NbAuAl (space group P63/mmc) was studied in MS2, where its volume equals 16.5 Å³ per atom.